compound	case	theory	remark	result
the reaction CH2CO* → CH2* + CO* on Rh(100)	-	rev-vdW-DF2	-	breaking C–C bond length in the transition state 1.76 Å; imaginary frequency of the transition state (magnitude, rigid slab) 385 cm⁻¹; net adsorbate charge at the transition state from Bader analysis -0.26 e; zero-point energy correction to the forward activation energy -0.06 eV
Ru(CO)$_{5}$* on Al-terminated RuAl(100) precovered by C$_{2}$H$_{5}$* at 5.0 nm⁻²	surface cell area 1.61 nm²	rev-vdW-DF2	this method missed its lab check on clean surfaces	adsorption energy (negative values indicate binding) -0.69 eV; ΔΔE_ads vs. clean surface (positive = weaker binding) 1.48 eV
the reaction Mo(PhMe)2* → Mo(cyclo[C(CH2)CHCHCHCHCH])(PhMe)* + H* on Mo(110) precovered with 9.1 H per nm²	1.75 nm² cell	r2SCAN+rVV10//rev-vdW-DF2	the same calculation in rev-vdW-DF2 missed its lab check on clean surfaces' barriers	activation energy from the adsorbed reactant 0.24 eV; coverage-induced shift of the transition-state energy from its clean-surface value, both relative to the gas phase 0.17 eV
the aqueous cleavage of the Ge-N bond of GeF3-NH2 (a cluster model of the oxidised surface of a nitride of Ge) by HCl	3 further explicit waters, etchant at 1 mol/L, its parts already together, associative path	DLPNO-CCSD(T)/CBS//B3LYP-D4 plus ωB97M-V/SMD solvation	this method missed its lab check; the change with temperature is unreliable	common logarithm of the transition-state theory (TST) rate per bond per second with 1 molar pre-associated etchant at 80 °C -0.1
α-cristobalite SiO2(101) with 2.4 OSiMe3 and 2.4 OH per nm²	C atom (in a molecule with no bond to the surface; bonded to N and 2 C; C-N 1.37 Å, C-C 1.40 to 1.41 Å) of intact adsorbed benzotriazole, coverage 0.61 per nm²	r2SCAN ΔSCF on r2SCAN+rVV10 geometries	its lab check passed, but had no case like this; one of several forms of this termination	binding energy E$_{b}$ of the carbon 1s level with respect to the vacuum level of the surface without adsorbates (calibrated to one measured line) 290.52 eV
interstitial Si near the interface of SiO2 on Si(001) (model 3)	on the amorphous SiO$_{2}$ side of interface 1 at 4.2 Å, 4 O neighbours in the +2 state and 3 O + 1 Si in the 0 state	r²SCAN	one site in one model; the defect moves or rebonds away from this site; the same calculation in HSE06 missed its lab check	U_eff (q = +1) 1.02 eV
Si-C bond rupture in the SiF$_{3}$-CH$_{2}$F model cluster by F⁻(aq), representing a pristine or plasma-processed low-k film	3 additional explicit water molecules, 1 M etchant, associative mechanism	ωB97M-V/SMD//B3LYP-D4	this method missed its lab check; no saddle was found, so a constrained structure stands in for it	electronic energy of the first transition state (Si-F bond formation) relative to the separated reactants -26.4 kJ/mol
single Re atom on free-standing monolayer 1H-MoTe$_{2}$ with one Te of the top layer substituted by O	at the site where it settles coming from above	r2SCAN+rVV10	this method missed its lab check	z coordinate relative to the sheet's mid-plane -0.02 Å